According to PBE, a two-dimensional (2D) nanosheet of MoSSe (uniaxially strained in-plane by +1.6%, normal to a shortest lattice vector, remaining dimensions unchanged) (remark: doubtful) has an EA of 4.60 eV.
According to PBEsol+D3(BJ), a sheet of InGaSe2 (remark: doubtful) has an EA of 3.92 eV.
At the PBEsol level, a two-dimensional (2D) nanosheet of Cl6NiRu shows an EA of 5.86 eV.
According to HSE06, a sheet of MoSeTe (remark: doubtful) has an EA of 3.38 eV.
At the r²SCAN level, a two-dimensional (2D) nanosheet of GeSb2Te4 (remark: doubtful) shows an EA of 4.71 eV.
At the HSE06 level, a two-dimensional (2D) nanosheet of GeSc2Se4 (under an in-plane biaxial strain of -0.75%) (remark: doubtful) shows an EA of 4.70 eV.
At the PBE level, a two-dimensional (2D) nanosheet of HfS2Se2Zr (under an in-plane biaxial strain of -1%) shows an EA of 5.29 eV.
According to HSE06@PBE, a two-dimensional (2D) nanosheet of In6SSe4Te (uniaxially strained in-plane by +3.2%, normal to a shortest lattice vector, remaining dimensions unchanged) (remark: doubtful) has an EA of 4.31 eV.
At the WC level, a sheet of ScSbSe2Te (remark: doubtful) shows an EA of 4.75 eV.
According to LDA, a two-dimensional (2D) nanosheet of MoTe2 (uniaxial ΔL/L_0 = +1.6% along the in-plane direction orthogonal to a shortest lattice vector) has an EA of 4.02 eV.
According to PBEsol, a two-dimensional (2D) nanosheet of ClInO has an EA of 4.91 eV.
At the LAK level, a two-dimensional (2D) nanosheet of GeSe (constrained to the GeTe lattice) shows an EA of 4.39 eV.